First-principles data

- KEuS2 [R-3m, No. 166]: r2SCAN+rVV10 L* (CIELAB colour) 41, CIELAB red-green coordinate a* 3, b* -8, C*_ab 9
- Hg3(BO3)2 [R-3c]: r2SCAN+rVV10 occupation n_5d per Hg atom 9.8, normalized first moment of the occupied Hg 5d projected density of states about the VBM -4.83 eV, occupation n_2p per B atom 1.0, normalized first moment of the occupied B 2p projected density of states about the VBM -4.12 eV, occupation n_2p per O atom 5.0, normalized first moment of the occupied O 2p projected density of states about the VBM -2.75 eV
- Mg8AuSn2 [Immm]: r²SCAN enthalpy of formation -0.21 eV per atom
- Ag3ReBr8 [C222, No. 21]: r2SCAN+rVV10 magnetization M 0.00 μB per atom
- Zr6FeGe2 [P-62m, No. 189]: r²SCAN worst-axis ρ_0λ 29.7 ×10⁻¹⁶ Ω m², spin polarization of the current 31 %
- KMg2FeAlSi3O12 [P1, No. 1]: r2SCAN+U shifted to the HSE06 gap n at 589 nm along the indicatrix axis 36° from the crystallographic c axis 1.67, refractive index at 589 nm in a direction 33° from the b axis 1.71, index of refraction at 589 nm along a principal axis tilted 25° from a 1.98
- ScPt2Si2 [P4/nmm, No. 129]: r²SCAN interband contribution to ε_2 at 3 eV 14, interband contribution to ε_2 at 5 eV 7.6
- Fr2EuP2O7 [C2/c]: r²SCAN closest P–O contact distance 1.52 Å, closest Eu–O contact distance 2.50 Å, closest Fr–O contact distance 3.12 Å
- MgGeF6 [P312]: r²SCAN unsigned quadrupole coupling constant (QCC) of Ge 4.58 MHz, highest nuclear quadrupole resonance frequency of germanium 0.764 MHz, fluorine electric field gradient (V_zz) 15.1 ×10²¹ V/m², asymmetry parameter η of the F EFG tensor 0.16
- Tl5US5 [C2/m]: r2SCAN+rVV10 electron m* (∥ b) 1.5 m0, electron effective mass along the a axis 8.4 m0, effective mass of electrons along the ab-plane normal 32 m0
- SrAgBr6 [P-1]: HSE06 highest Ag on-site moment magnitude within atom-centered spheres 0.31 Bohr magnetons, highest Br on-site moment magnitude within atom-centered spheres 0.12 Bohr magnetons
- ZrRh5In4 [P4/mmm, No. 123]: r²SCAN unscreened plasma energy of the conduction electrons 3.66 eV, lowest of the three principal unscreened plasma energies 2.64 eV, lowest plasmon energy 12.46 eV, solar absorptance at zero transmittance 48 %, VLT (10 nm film) 30 %, hyperbolic bandwidth 0.00 eV
- CsHgPd2F8 [P-1]: r²SCAN hole effective mass at 3° from the a axis 9.7 m0, c-axis hole effective mass 15 m0
- LaCrWO6 [P-31c, No. 163]: r2SCAN+U dE_g/dP -8.7 meV/GPa, calculated band gap volume deformation potential 1.25 eV, calculated slope of the minimum direct gap vs. ln(V/V_0) 1.78 eV, d ln M/d ln V 0.11, bulk modulus (K) 144 GPa
- TiSn4O10 [P-1, No. 2]: r²SCAN electron effective mass m* 2.10 m0
- Ra4NpN5 [I4]: r²SCAN energy offset between the first and second valence bands 0.34 eV